First-principles data

According to r²SCAN, Si-doped Σ19 (116)[1-10] symmetric tilt grain boundary in bcc W (substituting on the most compressed W site, one solute atom per 0.62 nm²) (remark: this method missed its lab check) has a segregation energy relative to a substitutional site in bulk W (negative = favorable segregation) of -2.26 eV.